Computed values

r2SCAN+rVV10 on rescaled rev-vdW-DF2 geometries run on Si-terminated CoSi2(111) with one Si atom in the surface plane replaced by Al (remark: the same calculation in rev-vdW-DF2 missed its lab check on pure metals; the thin clean slab is slightly more stable with its upper planes slid) finished: Al_Si defect formation energy with chemical potentials from solid Al and solid Si = 0.35 eV, E_segr from a like site at 6.1 Å depth to this site (negative if exothermic) = 0.10 eV
r2SCAN+rVV10 on rescaled rev-vdW-DF2 geometries run on Al/Rh-terminated RhAl(110) with one Rh atom 2.3 Å below the surface replaced by Ga (remark: the same calculation in rev-vdW-DF2 missed its lab check on pure metals) finished: E_subst for Ga replacing Rh, with μ(Ga) = E(GaH3, gas) − (3/2)E(H2, gas) and μ(Rh) = E(solid Rh) per atom = 0.83 eV, E_segr from a like site at 4.3 Å depth to this site (negative if exothermic) = -0.80 eV
rev-vdW-DF2 run on W in place of one Ru atom 3.9 Å below the stepped Ru(10-15) surface (remark: this method missed its lab check on pure metals) finished: W_Ru defect formation energy with chemical potentials from solid W and solid Ru = -0.35 eV
BEEF-vdW on rescaled rev-vdW-DF2 geometries run on As substituting for one Mo atom 2.3 Å beneath the stepped Mo(321) surface (remark: the same calculation in rev-vdW-DF2 missed its lab check on pure metals) finished: E_subst for As replacing Mo, with μ(As) = E(AsH3, gas) − (3/2)E(H2, gas) and μ(Mo) = E(solid Mo) per atom = -0.08 eV, E_segr from a like site at 4.0 Å depth to this site (negative if exothermic) = 0.11 eV
rev-vdW-DF2 run on W substituting for one Ni atom at a depth of 0.3 Å in Ni/Si-terminated NiSi(111), c > a > b cell setting, W does not stay on the site when relaxed (remark: this method missed its lab check on pure metals) finished: formation energy of substitutional W on the Ni site, referenced to solid W and ferromagnetic solid Ni = 1.94 eV, E_segr from a like site at 4.0 Å depth to this site (negative if exothermic) = 0.03 eV
BEEF-vdW on rescaled rev-vdW-DF2 geometries run on Mn in place of one Ta atom 4.6 Å below the Ta(110) surface (remark: the same calculation in rev-vdW-DF2 missed its lab check on pure metals; a lower magnetic state may have been missed) finished: E_f(Mn_Ta) referenced to a free Mn atom and solid Ta = -3.37 eV
RPBE on rescaled rev-vdW-DF2 geometries run on Cu(111) with one Cu atom 4.1 Å below the surface replaced by I (remark: the same calculation in rev-vdW-DF2 missed its lab check on pure metals) finished: I_Cu defect formation energy with chemical potentials fixed by gas-phase HI minus ½ H2 for I and the elemental solid for Cu = 2.86 eV
BEEF-vdW on rescaled rev-vdW-DF2 geometries run on W in place of one Nb atom 3.3 Å below the Si-terminated NbSi2(10-12) surface (remark: the same calculation in rev-vdW-DF2 missed its lab check on pure metals) finished: W_Nb defect formation energy with chemical potentials from solid W and solid Nb = 0.69 eV, E_segr from a like site at 4.1 Å depth to this site (negative if exothermic) = -0.02 eV
BEEF-vdW on rescaled rev-vdW-DF2 geometries run on Rh(110) with one Rh atom 5.2 Å below the surface replaced by Ru (remark: the same calculation in rev-vdW-DF2 missed its lab check on pure metals) finished: Ru_Rh defect formation energy with chemical potentials from solid Ru and solid Rh = 0.04 eV
rev-vdW-DF2 run on C54-TiSi2(111) slab with one I atom substituted at the Ti site 4.7 Å below its Si-terminated surface, a < b < c setting (remark: this method missed its lab check on pure metals; the clean surface is partly reconstructed) finished: I_Ti defect formation energy with chemical potentials fixed by gas-phase HI minus ½ H2 for I and the elemental solid for Ti = 6.36 eV
r2SCAN+rVV10 on rescaled rev-vdW-DF2 geometries run on CsCl-type RuSi(110) slab with one B-for-Si substitution 2.1 Å below its Ru/Si-terminated surface (remark: the same calculation in rev-vdW-DF2 missed its lab check on pure metals) finished: E_subst for B replacing Si, with μ(B) = E(BH3, gas) − (3/2)E(H2, gas) and μ(Si) = E(solid Si) per atom = 0.75 eV, E_segr from a like site at 4.2 Å depth to this site (negative if exothermic) = 0.01 eV
rev-vdW-DF2 run on As_Ni in NiAl(100) (Al-terminated, site depth 1.4 Å) (remark: this method missed its lab check on pure metals; the clean slab may be magnetic; metastable, as the impurity lies over 1 eV lower away from the site) finished: formation energy of substitutional As on the Ni site relative to AsH3(g) − 3/2 H2(g) and ferromagnetic Ni(s) = 1.55 eV
BEEF-vdW on rescaled rev-vdW-DF2 geometries run on Br in place of one Al atom in the top plane of the Al-terminated γ-TiAl(110) surface, indices of the four-atom cell (remark: the same calculation in rev-vdW-DF2 missed its lab check on pure metals) finished: Br_Al defect formation energy with chemical potentials fixed by gas-phase HBr minus ½ H2 for Br and the elemental solid for Al = -0.26 eV, E_segr from a like site at 5.5 Å depth to this site (negative if exothermic) = -3.08 eV
RPBE on rescaled rev-vdW-DF2 geometries run on As in place of one Co atom 0.2 Å below the Al/Co-terminated CoAl(110) surface, As relaxes off the site (remark: the same calculation in rev-vdW-DF2 missed its lab check on pure metals) finished: formation energy of substitutional As on the Co site relative to AsH3(g) − 3/2 H2(g) and ferromagnetic Co(s) = -0.53 eV, E_segr from a like site at 4.1 Å depth to this site (negative if exothermic) = -3.09 eV
r2SCAN+rVV10 on rescaled rev-vdW-DF2 geometries run on Co/Si-terminated CoSi(100) with one Si atom 3.0 Å below the surface replaced by Cu (remark: the same calculation in rev-vdW-DF2 missed its lab check on pure metals; the slab may have a lower magnetic state; the clean slab may be magnetic) finished: Cu_Si defect formation energy with chemical potentials from solid Cu and solid Si = 1.80 eV
r2SCAN+rVV10 on rescaled rev-vdW-DF2 geometries run on Cu_Ta in Al3Ta(110) (Al-terminated, site depth 4.0 Å) (remark: the same calculation in rev-vdW-DF2 missed its lab check on pure metals) finished: Cu_Ta defect formation energy with chemical potentials from solid Cu and solid Ta = 1.88 eV
BEEF-vdW on rescaled rev-vdW-DF2 geometries run on aluminum replacing one molybdenum atom 2.3 Å below the tetragonal MoSi2(110) surface terminated by molybdenum and silicon (remark: the same calculation in rev-vdW-DF2 missed its lab check on pure metals) finished: Al_Mo defect formation energy with chemical potentials from solid Al and solid Mo = 2.84 eV, E_segr from a like site at 4.6 Å depth to this site (negative if exothermic) = -0.41 eV
RPBE on rescaled rev-vdW-DF2 geometries run on Ir(111) with one Ir atom 2.2 Å below the surface replaced by Ge (remark: the same calculation in rev-vdW-DF2 missed its lab check on pure metals) finished: Ge_Ir defect formation energy with chemical potentials from solid Ge and solid Ir = 0.26 eV, E_segr from a like site at 4.4 Å depth to this site (negative if exothermic) = -0.33 eV
PBEsol on r2SCAN geometries run on Ir on Mo's site in amorphous Mo2C, mean over sites (remark: not checked against measurements; a learned potential made the glass) finished: energy of substitution with Ir and Mo chemical potentials taken from the bulk elements = 0.21 eV
rev-vdW-DF2 run on Si-terminated IrSi(011) slab with F substituted at one Si site 4.5 Å below the surface, crystal axes b, a, c in order of increasing length (remark: this method missed its lab check on pure metals) finished: F_Si defect formation energy with chemical potentials fixed by gas-phase HF minus ½ H2 for F and the elemental solid for Si = 4.37 eV
r2SCAN+rVV10 on rescaled rev-vdW-DF2 geometries run on Si-terminated NiSi2(111) slab with Nb substituted at one Si site 4.6 Å below the surface (remark: the same calculation in rev-vdW-DF2 missed its lab check on pure metals) finished: Nb_Si defect formation energy with chemical potentials from solid Nb and solid Si = 0.87 eV
rev-vdW-DF2 run on S in place of one W atom in the top plane of the W(110) surface, S relaxes off the site (remark: this method missed its lab check on pure metals; metastable, as the impurity lies lower away from the site) finished: reaction energy for substituting S for W, consuming H2S(g) and releasing H2(g) and W(s) = -1.58 eV, E_segr from a like site at 4.4 Å depth to this site (negative if exothermic) = -3.66 eV
rev-vdW-DF2 run on single N-for-W substitution 3.1 Å under the terminating Si plane of tetragonal WSi2(112), optimized geometry has N off its nominal site (remark: this method missed its lab check on pure metals; metastable, as a structure with a displaced host atom lies lower) finished: E_subst for N replacing W, with μ(N) = E(NH3, gas) − (3/2)E(H2, gas) and μ(W) = E(solid W) per atom = 3.13 eV, E_segr from a like site at 5.1 Å depth to this site (negative if exothermic) = -1.17 eV
r2SCAN+rVV10 on rescaled rev-vdW-DF2 geometries run on Si-terminated ZrSi2(021) with one Si atom in the surface plane replaced by Mo, axes c < a < b (remark: the same calculation in rev-vdW-DF2 missed its lab check on pure metals) finished: Mo_Si defect formation energy with chemical potentials from solid Mo and solid Si = 2.88 eV, E_segr from a like site at 5.6 Å depth to this site (negative if exothermic) = 0.84 eV
r2SCAN+rVV10 on rescaled rev-vdW-DF2 geometries run on Al-terminated θ-CuAl2(001) surface with one Al atom at 2.3 Å depth replaced by Hf (remark: the same calculation in rev-vdW-DF2 missed its lab check on pure metals) finished: Hf_Al defect formation energy with chemical potentials from solid Hf and solid Al = -0.26 eV, E_segr from a like site at 4.7 Å depth to this site (negative if exothermic) = 0.14 eV
r2SCAN+rVV10 on rescaled rev-vdW-DF2 geometries run on P in place of one Pt atom 1.0 Å below the Si-terminated PtSi(011) surface, axes b < a < c, P relaxes off the site (remark: the same calculation in rev-vdW-DF2 missed its lab check on pure metals) finished: E_subst for P replacing Pt, with μ(P) = E(PH3, gas) − (3/2)E(H2, gas) and μ(Pt) = E(solid Pt) per atom = 1.37 eV, E_segr from a like site at 4.0 Å depth to this site (negative if exothermic) = -1.35 eV
r2SCAN+rVV10 on rescaled rev-vdW-DF2 geometries run on Pt in place of one Mo atom 0.6 Å below the Si-terminated Mo3Si(110) surface (remark: the same calculation in rev-vdW-DF2 missed its lab check on pure metals) finished: Pt_Mo defect formation energy with chemical potentials from solid Pt and solid Mo = -0.27 eV, E_segr from a like site at 4.1 Å depth to this site (negative if exothermic) = -1.43 eV
r²SCAN run on substitutional Ti on the Ta site in amorphous Ta50C25N25, mean of the per-site values (remark: not checked against measurements; a learned potential made the glass) finished: energy of substitution with Ti and Ta chemical potentials taken from the bulk elements = -0.85 eV
r²SCAN run on substitutional Zr on the Ti site in amorphous Ti42C17N41, mean of the per-site values (remark: not checked against measurements; a learned potential made the glass) finished: energy of substitution with Zr and Ti chemical potentials taken from the bulk elements = 0.30 eV
BEEF-vdW on rescaled rev-vdW-DF2 geometries run on Al-terminated RuAl(100) slab with Ge substituted at one Al site 5.8 Å below the surface (remark: the same calculation in rev-vdW-DF2 missed its lab check on pure metals) finished: Ge_Al defect formation energy with chemical potentials from solid Ge and solid Al = 0.58 eV
rev-vdW-DF2 run on Si in place of one Rh atom 0.5 Å below the Si-terminated MnP-type RhSi(011) surface, c > a > b cell setting, Si does not stay on the site when relaxed (remark: this method missed its lab check on pure metals) finished: Si_Rh defect formation energy with chemical potentials from solid Si and solid Rh = 1.79 eV
r²SCAN run on substitutional Rh on the Ta site in amorphous Ta50N32O18, mean of the per-site values (remark: not checked against measurements; a learned potential made the glass) finished: energy of substitution with Rh and Ta chemical potentials taken from the bulk elements = 0.74 eV